First-principles data

DD-RSH-CAM gives O vacancy in MoTeO6 (R-3) (remark: further charges may be stable) a (2+/0) level relative to the valence band maximum of 2.26 eV and a (2+/0) level's depth below the conduction band minimum of 1.20 eV.
HSE06 gives interstitial H in Sr6Pd5O15 (C2) a (+/0) level relative to the valence band maximum of 1.52 eV, a (+/0) level's depth below the conduction band minimum of 1.02 eV, a (0/-) level relative to the valence band maximum of 2.02 eV and a (0/-) level's depth below the conduction band minimum of 0.53 eV.